SnF3 (space group R-3, rhombohedral) by DFT-r2SCAN => hole self-trapping energy 1.49 eV, depth of the self-trapped hole's level 3.02 eV
Sb2SiO5 (space group Cmc21) by r²SCAN+rVV10 => hole self-trapping energy 0.43 eV, depth of the self-trapped hole's level 1.50 eV
zinc molybdate (space group I-4, tetragonal) by DFT-r2SCAN => hole self-trapping energy 0.66 eV, depth of the self-trapped hole's level 1.65 eV
barium orthoborate (space group R-3c, rhombohedral) by DFT-r2SCAN => hole self-trapping energy 0.86 eV, depth of the self-trapped hole's level 2.20 eV
KBaVO3(SeO3) (space group Pbcm, orthorhombic) by DFT-r2SCAN => hole self-trapping energy 0.96 eV, depth of the self-trapped hole's level 2.05 eV
Zn2As2O7 (space group C2/c) by DFT-r2SCAN => hole self-trapping energy 0.41 eV, depth of the self-trapped hole's level 2.09 eV
lithium hexafluoroantimonate (space group R-3, rhombohedral) by DFT-r2SCAN => hole self-trapping energy 1.75 eV, depth of the self-trapped hole's level 4.67 eV
LiCuAl2S4 (space group Pc, monoclinic) by DFT-r2SCAN => hole self-trapping energy 0.11 eV, depth of the self-trapped hole's level 0.36 eV
NaMg23ON7F24 (space group P4mm) by r²SCAN+rVV10 => hole self-trapping energy 1.28 eV, depth of the self-trapped hole's level 2.65 eV
YTa3O9 (space group Pmc21) by DFT-r2SCAN => hole self-trapping energy 1.04 eV, depth of the self-trapped hole's level 2.30 eV
BeB12H12 (space group P42/m, tetragonal) by DFT-r2SCAN => hole self-trapping energy 0.24 eV, depth of the self-trapped hole's level 1.11 eV
TmCuO2 (space group P63/mmc, hexagonal) by DFT-r2SCAN => hole self-trapping energy 0.08 eV, depth of the self-trapped hole's level 0.76 eV
beta-barium tetraborate by DFT-r2SCAN => hole self-trapping energy 0.73 eV, depth of the self-trapped hole's level 2.07 eV
Zn7Ge(SH)12F4 (space group C2, monoclinic) by DFT-r2SCAN => hole self-trapping energy 1.08 eV, depth of the self-trapped hole's level 2.43 eV
Ba2Mo2O4(OH)F7 (space group P1, triclinic) by DFT-r2SCAN => hole self-trapping energy 1.45 eV, depth of the self-trapped hole's level 3.41 eV
wurtzite-kesterite Ag2ZnSiS4 by DFT-r2SCAN (remark: no self-trapped carrier was found) => hole self-trapping energy 0.00 eV